N(CH3)3 release from AlH3(N(CH3)3)* on Mo(110) precovered with 10.7 O per nm², leaving AlH3* and N(CH3)3* (1.12 nm² surface supercell) was studied in harmonic transition-state theory on r²SCAN+rVV10//rev-vdW-DF2 (remark: the same calculation in rev-vdW-DF2 missed its lab check on clean surfaces' barriers; the layer rearranges into a higher form than its reference, and a lower one may exist; an adsorbed state may be short-lived; it may split as it lands; the layer has a lower arrangement that the search missed; only an estimate, as no saddle converged; may be too fast, as any rise to the separated fragments isn't counted; further bonds break past the saddle), where its lg(k_fwd/s⁻¹) at 200 °C equals 0.1, its lg(k_fwd/s⁻¹) at 300 °C equals 2.6 and its lg(k_fwd/s⁻¹) at 400 °C equals 4.4.